Simulation summary

rutile TiO2 [P42/mnm], Pt on Ti's site, charge +1, spin 1/2, about C1 symmetry, nucleus: Ti with 6 O at 1.82 to 2.12 Å, 2.12 Å from the atom with the most spin by DD-PBE0 on HSE06 geometries (remark: not checked against measurements) => nuclear quadrupole coupling constant C_Q of ⁴⁷Ti -22.5 MHz